According to transition-state theory on r2SCAN+rVV10, HfCl4 adsorbed on a full inhibitor layer of octylphosphonic acid (bound by OctPO3H2 + OH* → PC8H18O3* + H2O; 4.1 per nm²) on amorphous SiO2 film surface with an areal OH density of 4.1/nm² (1.45 nm² cell) (remark: not checked against measurements; one patch of a glass that a learned potential made; the slab has a lower form; with estimated vibrations) has an Arrhenius Ea for molecular desorption at 250 °C of 0.37 eV, a lg(A/s⁻¹) for desorption of the undissociated molecule, T = 250 °C of 16.5, a log10 of the molecular desorption rate constant in s⁻¹ at 150 °C of 12.0 and a log10 of the molecular desorption rate constant in s⁻¹ at 250 °C of 12.9. At the transition-state theory on rev-vdW-DF2//r2SCAN+rVV10 level, HfCl4 adsorbed on a full inhibitor layer of (dimethylamino)dimethyl(3,3,3-trifluoropropyl)silane (bound by SiMe2(C2H4CF3)(NMe2) → SiC6H13NF3* + CH3*; 1.3 per nm²) on bare W(110) (1.48 nm² cell) (remark: not checked against measurements; the inhibitors move aside, over an unknown barrier; with estimated vibrations) shows an Arrhenius Ea for molecular desorption at 250 °C of 1.51 eV, a log10 of the molecular desorption rate constant in s⁻¹ at 150 °C of 0.3, a log10 of the molecular desorption rate constant in s⁻¹ at 250 °C of 3.8 and a log10 of the molecular desorption rate constant in s⁻¹ at 350 °C of 6.1. At the transition-state theory on r2SCAN+rVV10 level, HfCl4 adsorbed on amine-functionalized monoclinic HfO2(001) bearing 3.8 bridging NH2 and 3.8 bridging OH groups per square nanometer (1.06 nm² cell) (remark: not checked against measurements; the slab has a lower form) shows an Arrhenius Ea for molecular desorption at 250 °C of 2.29 eV, a lg(A/s⁻¹) for desorption of the undissociated molecule, T = 250 °C of 17.4, a log10 of the molecular desorption rate constant in s⁻¹ at 150 °C of -9.8, a log10 of the molecular desorption rate constant in s⁻¹ at 250 °C of -4.6, a log10 of the molecular desorption rate constant in s⁻¹ at 350 °C of -1.1 and a log10 of the molecular desorption rate constant in s⁻¹ at 450 °C of 1.4. According to transition-state theory on optB88-vdW//r2SCAN+rVV10, MoO2Cl2 adsorbed on a full inhibitor layer of 2,2,6,6-tetramethyl-3,5-heptanedione (enol) (bound by Hthd → C11H19O2* + ½ H2; 1.7 per nm²), less one molecule per cell, on clean (100) surface of TiN (1.78 nm² cell) (remark: not checked against measurements; its electronic state is in doubt; with estimated vibrations) has an Arrhenius Ea for molecular desorption at 400 °C of 4.26 eV, a log10 of the molecular desorption rate constant in s⁻¹ at 250 °C of -22.0, a log10 of the molecular desorption rate constant in s⁻¹ at 400 °C of -12.8 and a log10 of the molecular desorption rate constant in s⁻¹ at 550 °C of -7.0. According to transition-state theory on optB88-vdW//r2SCAN+rVV10, tricarbonyl(trimethylenemethane)ruthenium adsorbed on a full inhibitor layer of diethyl disulfide (bound by Et2S2 → 2 C2H5S*; 2.5 per nm²), less one molecule per cell, on bare ruthenium(0001) (1.57 nm² cell) (remark: not checked against measurements; with estimated vibrations) has an Arrhenius Ea for molecular desorption at 250 °C of 1.44 eV, a log10 of the molecular desorption rate constant in s⁻¹ at 150 °C of 1.1, a log10 of the molecular desorption rate constant in s⁻¹ at 250 °C of 4.4 and a log10 of the molecular desorption rate constant in s⁻¹ at 350 °C of 6.6.